a calculation of effective masses (r²SCAN on HSE06's structure, without spin-orbit coupling) predicts that BiSbO3 in R3m has a m$_h$* along the lightest direction of 0.30 m₀, a maximum eigenvalue of the hole effective-mass tensor of 1.27 m₀, a splitting between the top two valence bands at the VBM of 2.14 eV, a minimum energy separation to the next conduction band for states near the CBM of 0.76 eV and a minimum splitting between the top two valence bands near the VBM of 2.06 eV.
a calculation of effective masses (r²SCAN on HSE06's structure, without spin-orbit coupling) predicts that CuTlSi2P4 in I-4 has a m$_h$* along the lightest direction of 0.49 m₀, a maximum eigenvalue of the hole effective-mass tensor of 0.66 m₀, a splitting between the top two valence bands at the VBM of 0.16 eV, a minimum energy separation to the next conduction band for states near the CBM of 0.63 eV, a minimum splitting between the top two valence bands near the VBM of 0.08 eV and a larger of the average electron and hole effective masses in r2SCAN of 0.59 m₀.
r2SCAN meta-GGA predicts that Ca$_3$SbN in P6$_3$/mmc, #194 has a m$_h$* along the lightest direction of 0.31 m₀, a maximum eigenvalue of the hole effective-mass tensor of 0.36 m₀, a density of states effective mass of holes m$_{dh}$ of 0.39 m₀, a splitting between the top two valence bands at the VBM of 0.04 eV, a minimum splitting between the top two valence bands near the VBM of 0.00 eV and a splitting between the spin-up and spin-down valence band maxima of 0.00 eV.
a calculation of effective masses (r²SCAN on HSE06's structure, without spin-orbit coupling) predicts that LiAlAs$_2$O$_7$ in C2, #5 has a m$_h$* along the lightest direction of 1.72 m₀, a maximum eigenvalue of the hole effective-mass tensor of 6.75 m₀, a splitting between the top two valence bands at the VBM of 0.44 eV, a smallest r²SCAN direct gap between the first and second conduction bands near the band edge of 2.91 eV and a minimum splitting between the top two valence bands near the VBM of 0.18 eV.
a calculation of effective masses (r²SCAN on HSE06's structure, without spin-orbit coupling) predicts that KNbS$_2$ in P6$_3$/mmc, #194 has a m$_h$* along the lightest direction of 0.39 m₀, a maximum eigenvalue of the hole effective-mass tensor of 0.67 m₀, a splitting between the top two valence bands at the VBM of 0.78 eV, a minimum energy separation to the next conduction band for states near the CBM of 0.00 eV, a minimum splitting between the top two valence bands near the VBM of 0.55 eV and a larger of the average electron and hole effective masses in r2SCAN of 0.90 m₀.
a calculation of effective masses (r²SCAN on HSE06+D3's structure, without spin-orbit coupling) gives NaBaBi in Pnma, #62 a m$_h$* along the lightest direction of 0.27 m₀, a maximum eigenvalue of the hole effective-mass tensor of 0.79 m₀, a splitting between the top two valence bands at the VBM of 0.11 eV, a minimum energy separation to the next conduction band for states near the CBM of 0.35 eV, a minimum splitting between the top two valence bands near the VBM of 0.04 eV and a larger of the average electron and hole effective masses in r2SCAN of 0.46 m₀.
a calculation of effective masses (r²SCAN on HSE06's structure, without spin-orbit coupling) predicts that Zn2SeS in Cmmm has a m$_h$* along the lightest direction of 0.806 m₀, a maximum eigenvalue of the hole effective-mass tensor of 1.617 m₀ and a splitting between the top two valence bands at the VBM of 0.03 eV.
a calculation of effective masses (r²SCAN on HSE06's structure, without spin-orbit coupling) gives Li$_5$AgAs$_2$ in R-3m, #166 a m$_h$* along the lightest direction of 0.52 m₀, a maximum eigenvalue of the hole effective-mass tensor of 1.02 m₀, a splitting between the top two valence bands at the VBM of 0.00 eV, a minimum energy separation to the next conduction band for states near the CBM of 2.05 eV, a minimum splitting between the top two valence bands near the VBM of 0.00 eV and a larger of the average electron and hole effective masses in r2SCAN of 0.62 m₀.